{"formula": "α-cristobalite SiO2(101) with 4.9 single silanols per nm²", "case": "C atom (in C10H12HfLaO3; bonded to H, 2 C and La; one of 10 alike) of the adsorbed product of the step Hf-O-H* + LaCp3 → Hf-O-La(C5H5)2* + CpH (earlier: HfCl4 binds at O-H and loses Cl as HCl, then H2O replaces the grafted group's Cl with OH, releasing HCl (three times)), coverage 0.61 per nm²", "xc": "HSE06 ΔSCF on r2SCAN+rVV10 geometries", "remark": "its lab check passed, but had no case like this; the product may have lower forms; less sure, as electrons probably drifted into a level that the hole pulls down", "C 1s XPS peak position on a binding-energy scale zeroed at the adsorbate-free surface's vacuum level and calibrated with one measured line [eV]": 289.75}